Calculated properties

[PBEsol] Cs2GeP2 (Ibam), -1.2% (100) biaxial strain: minimum optical phonon frequency ω_min at the Γ point (imaginary modes negative) = 40.86 cm-1
[AM05] Cu2CdTiS4 (I-42m): minimum optical phonon frequency ω_min at the Γ point (imaginary modes negative) = 56.64 cm-1
[r²SCAN] PdAuAgCu (I-4m2): minimum optical phonon frequency ω_min at the Γ point (imaginary modes negative) = 109.4 cm-1
[PBEsol] MoVB4 (Immm): minimum optical phonon frequency ω_min at the Γ point (imaginary modes negative) = 101.5 cm-1
[PET-OMat-S (machine-learned potential)] Ga2Al3P5 (I-4m2), at 3 GPa: minimum optical phonon frequency ω_min at the Γ point (imaginary modes negative) = 86.93 cm-1
[PBEsol] L12 TiRh3, -1.5% uniaxial strain parallel to [001]: minimum optical phonon frequency ω_min at the Γ point (imaginary modes negative) = 171.8 cm-1
[HSE06] chalcopyrite CuGaSe2: minimum optical phonon frequency ω_min at the Γ point (imaginary modes negative) = 63.92 cm-1
[PET-OMAD-S (machine-learned potential)] Ca2IrH5 (I4mm), on the lattice of Sr2IrH5: minimum optical phonon frequency ω_min at the Γ point (imaginary modes negative) = 100.0 cm-1
[optPBE-vdW] Ti2CuGe (P4/mmm), +0.5% (001) biaxial strain: minimum optical phonon frequency ω_min at the Γ point (imaginary modes negative) = 110.9 cm-1
[PET-OMat-S (machine-learned potential)] Fe7NiN2 (I4/mmm): minimum optical phonon frequency ω_min at the Γ point (imaginary modes negative) = 91.60 cm-1
[MACE-MPA-0 (machine-learned potential)] WRu3 (Pmm2): minimum optical phonon frequency ω_min at the Γ point (imaginary modes negative) = 98.31 cm-1
[r2SCAN+D3(BJ)] AsFCl2 (Cm), at 1.5 GPa (remark: doubtful: it relaxed to a cell whose proportions differ from the given one's by over 8%): minimum optical phonon frequency ω_min at the Γ point (imaginary modes negative) = 76.31 cm-1
[LDA] AlB2 (P6/mmm): minimum optical phonon frequency ω_min at the Γ point (imaginary modes negative) = 299.4 cm-1
[r²SCAN] LaPtAs (I41md), +3% biaxial strain in the (110) plane: minimum optical phonon frequency ω_min at the Γ point (imaginary modes negative) = 34.63 cm-1
[HSE06] YIrNiP2 (I-4m2): minimum optical phonon frequency ω_min at the Γ point (imaginary modes negative) = 59.67 cm-1
[r²SCAN] tetragonal Cu2CdGeSe4: minimum optical phonon frequency ω_min at the Γ point (imaginary modes negative) = 46.85 cm-1, lattice thermal conductivity at 300 K, averaged over x, y and z = 4.336 W/(m·K), κ_L (⊥ c, 300 K) = 4.519 W/(m·K), κ_L along the c axis at 300 K = 3.970 W/(m·K), orientation-averaged phonon thermal conductivity at 300 K for isotopically pure material = 4.382 W/(m·K)
[r2SCAN+D3(BJ)-ATM] InAl3PAs3 (Pmm2), -1% uniaxial strain parallel to [010]: minimum optical phonon frequency ω_min at the Γ point (imaginary modes negative) = 60.79 cm-1, average ε_∞ = 8.633, mean long-wavelength refractive index = 2.938
[PET-OMAD-S (machine-learned potential)] WMoRu4Ir2 (Amm2): minimum optical phonon frequency ω_min at the Γ point (imaginary modes negative) = 99.11 cm-1
[SevenNet-0 (machine-learned potential)] La2Pd2PBiO2 (P4mm) (remark: doubtful: it relaxed to a cell whose proportions differ from the given one's by over 8%): minimum optical phonon frequency ω_min at the Γ point (imaginary modes negative) = 42.34 cm-1
[MACE-MPA-0 (machine-learned potential)] ScCo3B2 (P6/mmm), uniaxial ε_[11-20] = +3%, ε_⊥ = 0: minimum optical phonon frequency ω_min at the Γ point (imaginary modes negative) = 144.4 cm-1
[HSE06] Sc2Ru3Pt (R-3m): minimum optical phonon frequency ω_min at the Γ point (imaginary modes negative) = 82.14 cm-1
[PBEsol] MnP-type IrSi (Pnma): minimum optical phonon frequency ω_min at the Γ point (imaginary modes negative) = 89.27 cm-1
[PET-OMAD-S (machine-learned potential)] Al3InPAsSb2 (Amm2): minimum optical phonon frequency ω_min at the Γ point (imaginary modes negative) = 46.07 cm-1
[PBEsol] PtNi2Co3 (P4/mmm), using the PtNi2Al3 cell parameters: minimum optical phonon frequency ω_min at the Γ point (imaginary modes negative) = 79.89 cm-1